First-principles data

## Ta2VN5 (Pbca)
r²SCAN results
volume: 12.2 Å³/atom

## AuTaSe (Cc)
r²SCAN+rVV10 results
volume: 19.9 Å³/atom

## CaCr6Sn (Cmcm)
r²SCAN results
magnetic moment: 0.00 μB/atom

## Al3C2 (P3m1), treated as non-magnetic
r²SCAN results
volume: 12.0 Å³/atom

## TiMnGe (P-62m)
r²SCAN results
bulk modulus: 115 GPa

## CaLa2Po4 (P2/m)
r²SCAN results
volume: 40.9 Å³/atom

## MoNi (P4/nmm), double counting: fixed, bands: r2scan, kelvin: 600
r²SCAN+DMFT at 600 K with a fixed double counting results
magnetic ions' share of the states at the poorer edge of the gap by DMFT, taken as 0 if there is no gap or a wide band sets it: 0.00 %

## Rb2CuFeCl6 (Fm-3m)
r²SCAN+U+rVV10 results
formation energy: -1.51 eV/atom

## Zn3TiO5 (Pmma)
the learned potential PET-MAD, at its own relaxed structure and not DFT's results
volume in a learned potential, at its own relaxed structure: 11.01 Å³ per atom
formation energy in a learned potential, at its own relaxed structures: -2.199 eV per atom
energy above rivals in a learned potential, at its own relaxed structures: 31 meV per atom

## Ga2TiO4Se (P1)
r²SCAN+U+rVV10 results
formation energy: -2.24 eV/atom

## Pt2FeAl (I4/mmm)
r²SCAN results
density: 13.95 g/cm³
energy above competing phases: 38 meV/atom
cohesive energy: 5.58 eV/atom
states at Fermi level: 0.31 per eV per atom

## MoCuAsS (R3m)
r²SCAN+rVV10 results
density: 6.80 g/cm³
cohesive energy: 4.41 eV/atom

## BaZrP (P4/nmm)
the learned potential PET-MAD, at its own relaxed structure and not DFT's results
volume in a learned potential, at its own relaxed structure: 31.51 Å³ per atom
formation energy in a learned potential, at its own relaxed structures: -1.084 eV per atom
energy above rivals in a learned potential, at its own relaxed structures: 71 meV per atom

## KBiTe (R-3m)
optB86b-vdW results
volume: 45.0 Å³/atom

## Ti2Co3CuIn2 (Pn-3m)
r²SCAN results
largest atomic moment: 1.48 μB
magnetisation: 0.00 T
size of the spin polarisation at Fermi level: 0.00 %
lead of parallel spins over the best other order: -27 meV per magnetic atom

## α-SnS (Pnma), scheme: MBD-FI, parts: layers
HSE06+MBD-FI (on r²SCAN+rVV10's structures) results
exfoliation energy in HSE06+MBD-FI: 33.1 meV/Å²

## LiZn2CoMn2O8 (Cmc2_1)
r²SCAN+U results
bulk modulus: 176 GPa

## TiMn2 (P63/mmc), double counting: fixed, kelvin: 600
PBEsol+DMFT at 600 K with a fixed double counting, paramagnetic results
paramagnet's gap by DMFT: 0.0 eV
mass enhancement by DMFT: 2.00
electronic heat capacity coefficient γ by DMFT, per formula unit: 25.6 mJ/(mol K²)
lasting local moment by DMFT: 1.00 μB
instantaneous local moment by DMFT: 2.33 μB

## K2ZnSn (P6_3/mmc)
r²SCAN+rVV10 results
magnetic moment: 0.00 μB/atom

## Co2Sb2O5 (P1)
r²SCAN+U+rVV10 results
largest atomic moment: 2.58 μB
magnetisation: 0.00 T
lead of parallel spins over the best other order: -47 meV per magnetic atom

## Hf2ZrN4 (C2/m)
r²SCAN results
volume: 13.3 Å³/atom

## Y3Fe2Si3 (Cmcm)
r²SCAN results
volume: 18.9 Å³/atom

## BaIn2Te2Se2 (Cccm)
r²SCAN+rVV10 results
density: 5.33 g/cm³
energy above competing phases: 17 meV/atom
cohesive energy: 3.65 eV/atom

## LaNdAl2O6 (I-42m), plane: (0 0 1), along: 1 0 0
r²SCAN results
ideal shear strength of the (001) planes along a: 35.6 GPa
shear strain at the peak stress: 30 %